DFT results

Formula, Symmetry, Case, Method, Remark, Result
the reaction MoO(OH)* → MoO2* + H* on Mo(111), -, -, harmonic transition-state theory on optB88-vdW//rev-vdW-DF2, the same calculation in rev-vdW-DF2 missed its lab check on barriers, "log10 of the forward rate coefficient in s⁻¹ at 200 °C 6.4; log10 of the forward rate coefficient in s⁻¹ at 300 °C 7.6; log10 of the forward rate coefficient in s⁻¹ at 400 °C 8.4; 300 °C reverse rate constant per site at unit coverages, log10(k/s⁻¹) 0.4"
baddeleyite-type HfO2, -, "Hf-site Ru, net spin 2 μB at charge +2 and 3 μB at charge +1", r²SCAN, a lower electronic state was found; the host also self-traps holes; such energies were too low in their lab check, "E_opt (vertical), hole photoionization to the valence band from charge +2 1.34 eV"
β-phase Ga2O3 (C2/m) at a doping level of 3.2×10²¹ cm⁻³ (Zr substituting for 8.33% of the Ga atoms), -, "periodic array of neutral dopants, site beside 6 O, at the undoped r2SCAN lattice, no spin-orbit coupling", r²SCAN, not checked against measurements; one dopant per cell can't show mixed charge states, number of free electrons per dopant atom 1
amorphous-phase In2O3, -, "H atom (of a hydroxyl; nearest O at 0.973 and 2.15 Å; its O has In at 2.23 Å (which has 6 O), In at 2.26 Å (6 O), In at 2.29 Å (6 O)) at interstitial H (charge -1; as a hydroxyl; nearest metals In at 2.7 Å, In at 2.9 Å, In at 2.9 Å, In at 3.0 Å and In at 3.2 Å)", r²SCAN, "such values missed their lab check, which had only other elements; a learned potential made the glass; the structure isn't a minimum in HSE06; it may ionize in a larger cell; metals trap two of the electrons, and in HSE06 such forms are almost never as stable as charge +1; includes a lasting rearrangement of the glass", C_Q (e²qQ/h) of ²H 0.277 MHz; EFG asymmetry parameter η 0.03
loss of one N(CH3)2 ligand from Al(N(CH3)2)3F* to form Al(N(CH3)2)2F* + N(CH3)2* on the Al-terminated Al3Ta(110) facet, -, -, harmonic transition-state theory on optB88-vdW//rev-vdW-DF2, "the same calculation in rev-vdW-DF2 missed its lab check on barriers; the barrier may be too low, as DFT didn't follow the whole path", "log10 of the forward rate coefficient in s⁻¹ at 200 °C 10.1; log10 of the forward rate coefficient in s⁻¹ at 300 °C 10.6; log10 of the forward rate coefficient in s⁻¹ at 400 °C 11.0; 300 °C reverse rate constant per site at unit coverages, log10(k/s⁻¹) 2.2"
"La-doped ferroelectric orthorhombic ZrO2 (Pca2_1) with 12.5% of the cations substituted, the dopants clustered on neighboring sites and charge-compensating vacancies on 3.12% of the O sites", -, "stress-free, Zr28La4O62 cell, single domain, axis 1 the long one and 3 along the polarization as counted from fluorite", r²SCAN, "not checked against measurements; the polar phase is strongly distorted; uncertain, as one strain is very soft", d33 122.7 pm/V; d31 268.2 pm/V; d32 -218.0 pm/V; d15 508.2 pm/V; d24 97.9 pm/V
Si-I, -, "substitutional Cd, charge 0, spin 1, about C3v symmetry, nucleus: Si with 3 Si at 2.31 to 2.34 Å and 1 Cd at 2.57 Å, with the most spin, mean of 3 alike", PBEsol on HSE06 geometries, the ground state is unsure; the isotropic part lacks core polarization, isotropic part of the ²⁹Si hyperfine tensor -26.9 MHz; A_dip(²⁹Si) (A∥ = A_iso + 2A_dip) -12.2 MHz
cubic BAs, "F-43m, cubic", "B-site Mo, charge -1, no free-carrier scattering, 1e20 defects/cm³", r2SCAN + T-matrix and Boltzmann transport, this method missed its lab check on dopants that give free carriers, "average phonon-defect relaxation rate 1/τ at 1.5 THz, force-constant change only 0.34 ns⁻¹; average phonon-defect relaxation rate 1/τ at 2 THz, force-constant change only 1.1 ns⁻¹; average phonon-defect relaxation rate 1/τ at 3 THz, force-constant change only 7.6 ns⁻¹; average phonon-defect relaxation rate 1/τ at 4 THz, force-constant change only 130 ns⁻¹; average phonon-defect relaxation rate 1/τ at 6 THz, force-constant change only 78 ns⁻¹; average phonon-defect relaxation rate 1/τ at 8 THz, force-constant change only 39 ns⁻¹"
"(3-aminopropyl)triethoxysilane adsorbed on TiN(111), with a full layer of NH in the places of the next N", -, "coverage 0.68 per nm², intact", r2SCAN+rVV10, not checked against measurements; an idealized termination, "adsorption energy, defined as E(adsorbate/surface) − E(surface) − E(free adsorbate) -0.96 eV"
bare W(110), -, "C atom (in C8H13Pt; bonded to 3 C and Pt) of reacted Pt(MeCp)Me3 (split into C8H13Pt (on W) and CH3 (on W)), coverage 0.88 per nm²", r2SCAN ΔSCF on r2SCAN+rVV10 geometries, not checked against measurements; other products may be lower, "core-level C 1s binding-energy shift (relative to C bonded to 3 C and Pt in gaseous Pt(MeCp)Me3, after adding the adsorbate-free surface's work function) -1.12 eV; initial-state part of the C 1s shift (relative to C bonded to 3 C and Pt in gaseous Pt(MeCp)Me3, after adding the adsorbate-free surface's work function) 1.49 eV; final-state (screening) part of the C 1s shift (relative to C bonded to 3 C and Pt in gaseous Pt(MeCp)Me3, after adding the adsorbate-free surface's work function) -2.61 eV"
"methylated amorphous SiO2 (a model of SiOCH), with 2.8 Si-CH3 and 1.4 OH per nm², carrying the product of O-H* + RuCpEt(CO)2 → O-RuEt(CO)2* + CpH", -, "H2 adsorbed, 1.45 nm² cell", r2SCAN+rVV10, one patch of a glass that a learned potential made; the adsorbed molecule has a nearly broken bond; the slab may have a lower form, nearest-neighbor distance from the molecule's H to surface Ru 1.67 Å; maximum H-H bond elongation in the molecule upon adsorption 24 %; Bader charge of the adsorbate 0.04 e
Cl-terminated Si0.5Ge0.5(100)-(2×1) (one Cl per dimer atom), -, "B2H6 adsorbed, 1.22 nm² cell", transition-state theory on ωB97M-V//r2SCAN+rVV10, not checked against measurements; one random arrangement of the alloy, decadic logarithm of the molecular desorption rate constant in s⁻¹ at 150 °C 12.8